Calculated properties

| Crystal | Space group | Theory | Result |
|---|---|---|---|
| Fe4Ni | R-3m, rhombohedral | PBE | ρ 8.050 g/cm^3; mean distance to the closest neighbouring atom 2.457 angstrom; lattice constant a 4.039 angstrom; lattice parameter c 12.36 angstrom; mean distance d_avg of the 8 nearest atoms from the Ni site 2.478 angstrom |
| Co3PtSi4 | R3, rhombohedral | r2SCAN | formation energy -0.4 eV atom⁻¹ |
| InGaNAs | R3m, rhombohedral | PET-OMat-S (machine-learned potential) | atomic volume 20 A^3/atom |
| Sn2TiTaO6 | P4/mmm, tetragonal | AM05 | density of states N(E) averaged over approximately EF ± 0.2 eV 0.319 states/eV per atom |